Simulation summary

## Sc3Sb2S (P-3m1)
DFT-LDA results
average DOS within approximately ±0.2 eV of the Fermi level: 0.348 states/eV per atom

## Sr2Au2CoO2S2 (I4/mmm)
optB88-vdW results
average DOS within approximately ±0.2 eV of the Fermi level: 0.471 states/eV per atom
spin polarization P close to the Fermi level: -79.69 %
highest spin magnetic moment among all atomic sites: 1.940 μB

## CaAg4Zn2 (I4/mmm)
GGA-PBEsol results
average DOS within approximately ±0.2 eV of the Fermi level: 0.355 states/eV per atom
Voigt–Reuss–Hill shear modulus: 18.40 GPa
Hill-averaged Young's modulus: 51.51 GPa
elastic constant C11: 102.7 GPa
elastic constant C12: 86.93 GPa
elastic constant C13: 58.43 GPa

## Ti (P6/mmm), uniaxial [0001] strain of -1.5%
TASK results
average DOS within approximately ±0.2 eV of the Fermi level: 0.690 states/eV per atom
mean Fermi speed: 2.253 10⁵ m/s

## ordered Ru2Ge0.5Si0.5 (P4/mmm)
r2SCAN-L results
average DOS within approximately ±0.2 eV of the Fermi level: 1.322 states/eV per atom

## ScZn2 (P6/mmm)
DFT-LDA results
average DOS within approximately ±0.2 eV of the Fermi level: 0.718 states/eV per atom
mean Fermi speed: 4.594 10⁵ m/s

## YRhAl5 (P4/mmm)
GGA-PBEsol results
average DOS within approximately ±0.2 eV of the Fermi level: 0.263 states/eV per atom
Voigt–Reuss–Hill shear modulus: 70.06 GPa
Hill-averaged Young's modulus: 170.8 GPa
elastic constant C11: 206.2 GPa
elastic constant C12: 38.85 GPa
elastic constant C13: 53.88 GPa

## MnNi7 (Fm-3m)
OFR2 results
average DOS within approximately ±0.2 eV of the Fermi level: 1.056 states/eV per atom
spin polarization P close to the Fermi level: -61.39 %
highest spin magnetic moment among all atomic sites: 3.394 μB

## AgCu (Amm2)
DFT-LDA results
average DOS within approximately ±0.2 eV of the Fermi level: 0.325 states/eV per atom

## WMoSi2C4 (P3m1), +2% uniaxial strain along [0001], other dimensions held
HSE results
average DOS within approximately ±0.2 eV of the Fermi level: 0.260 states/eV per atom
elastic strain energy: 7.454 meV per atom
tension-positive uniaxial stress: 10.42 GPa

## Nb2V3Fe (R-3m), +3% biaxial strain parallel to (0001)
r²SCAN results
average DOS within approximately ±0.2 eV of the Fermi level: 0.777 states/eV per atom
elastic strain energy: 19.61 meV per atom
avg. in-plane stress (+ = tension): 6.978 GPa

## LaIrZn (P-6m2)
DFT-LDA results
average DOS within approximately ±0.2 eV of the Fermi level: 0.450 states/eV per atom
mean Fermi speed: 4.244 10⁵ m/s